bare tetragonal SrTiO3(001), TiO2-ended, ordered monolayer of the sulfonic acid C8H18O3S (R-SO3H → RSO3* + H*, R = octyl, H* on a surface anion), 2.2 × 10¹⁴ molecules/cm², 2 per cell | BEEF-vdW on rev-vdW-DF2 geometries (remark: not checked against measurements) | reaction energy per molecule (from the uncoated surface and the gas, negative if favourable): -2.78 eV
perovskite BaZrO3 with 1 Zr replaced by Al and 1 O by F in a supercell of 8 formula units, lowest-energy configuration found, zero stress, space group P4, pseudocubic axes with a ≤ b ≤ c | PBEsol on r2SCAN+rVV10 geometries (remark: not checked against measurements; its symmetry isn't settled) | mean Born effective charge of F along a: -1.41 e | mean Born effective charge of F along b: -1.41 e | mean Born effective charge of F along c: -2.13 e
zinc blende BP, point defect Li_B | r2SCAN with HSE06 band edges | highest stable charge: 1 e | lowest stable charge: -2 e
bare Rh(111) surface, surface Rh atom (bonded to 9 Rh, and to O of the adsorbate; 0.1 Å above the adsorbate-free surface's top heavy atom) beside reacted WOCl4 (split into Cl2OW (on Rh) and 2 × Cl (on Rh)), adsorbate coverage of 1.01 per nm² | r2SCAN on r2SCAN+rVV10 geometries (remark: other products may be lower) | Bader charge of Rh (ground state): 0.10 e | Bader charge of Rh (with the core hole, counting its charge): -0.03 e
one F atom on freestanding graphene bearing a divacancy whose 4 pore-rim carbon atoms have been exchanged for N | RPBE-D3(0) on r2SCAN+rVV10 geometries (remark: r2SCAN+rVV10 missed the one such barrier measured; partly strain, at r2SCAN+rVV10's lattice constant) | energy relative to the free atom (at the transition state for passing through): 0.50 eV | energy relative to ½ F2 (at the transition state for passing through): 1.48 eV | energy relative to an adatom on the pristine sheet (at the transition state for passing through): 2.03 eV
silicon-rich a-SiN:H ([H] = 13 at.%, cell composition Si52N56H16), reaction Si-Si + H2 → Si-H + H-Si of one molecule with one Si-Si bond, one 2.37 Å Si–Si bond chosen for a low-energy product, attacked Si bonded to 3 N and 1 Si, leaving Si bonded to 3 N and 1 Si at 98°, 98° and 117° to the bond | PBE0-D3(BJ) on r2SCAN+rVV10 geometries (remark: the same calculation in r2SCAN+rVV10 missed its lab check on reaction energies; the glass is a bond-switching model) | reaction energy (from the free gas and the empty glass, negative if favourable): -0.60 eV
Ti at the coincidence interface of Cu(111) with Al-terminated wurtzite AlN(0001), one solute atom per 0.72 nm², matched at 13:9 surface cells, rotated by 13.9°, AlN strained by -2.2% and -2.2% | RPBE (remark: not checked against measurements; an idealized interface, with no sites tried inside the AlN) | segregation energy from a substitutional site in bulk Cu (negative if bound) (most stable site): -0.27 eV
H loss from cyclo[CH2CH2CH2CH2CH2]* to the surface, giving cyclo[CH2CH2CH2CH2CH]* + H*, on Co/Si-terminated CoSi2(110) | RPBE//rev-vdW-DF2 | energy of the transition state relative to the gas-phase reactant: 1.41 eV
cleavage of the Si-N bond in Si(NH2)3-NH2 (a Si3N4 model cluster) by aqueous F⁻, associative attack at 1 molar etchant, with 4 more water molecules included explicitly | ωB97M-V/SMD//B3LYP-D4 (remark: this method missed its lab check) | electronic energy of the third transition state relative to the separated reactants (Si-N breaks): -14.4 kJ/mol | electronic energy of the product complex relative to the separated reactants: -89.5 kJ/mol
amorphous In-Ga-Zn-O (In:Ga:Zn = 3:2:1), O atom (bonded to 2 Ga and 2 Zn; 3.28 Å from the defect) at interstitial H (charge -1; as H on metal; nearest metals Zn at 1.7 Å, In at 1.8 Å, In at 2.6 Å, In at 3.3 Å and Ga at 3.7 Å) | r²SCAN (remark: such values missed their lab check; a learned potential made the glass; usually not the lowest form at this charge) | quadrupole coupling C_Q of ¹⁷O: 3.72 MHz | field-gradient asymmetry η: 0.44
SiC in P63mc, interstitial Na atom at an edge-type threading dislocation (a-type), 4H crystal, dislocation running along [0001], b = 1/3⟨11-20⟩, plane of glide (1-100), energetically preferred core of those found, line coverage of one defect per 10.1 Å | HSE06 on r2SCAN geometries (remark: the same calculation in r2SCAN missed its lab check in Si; the clean core has a lower form, which was corrected for; may not be converged with the cell's size; a better reconstructed core would probably bind less) | binding energy to the dislocation (positive if they attract, Fermi level 0.97 eV above the valence band): 5.32 eV | binding energy to the dislocation (positive if they attract, Fermi level 1.89 eV above the valence band): 6.38 eV
zinc blende GaAs, N_As-S_As complex, charge +1, atom: N with 4 Ga at 2.03 to 2.10 Å, part of the defect | HSE06 ΔSCF on r2SCAN geometries (remark: such values missed their lab check; one k-point can split like atoms by about 0.3 eV) | core-level N 1s binding-energy shift (relative to N on As's site at charge 0): 0.30 eV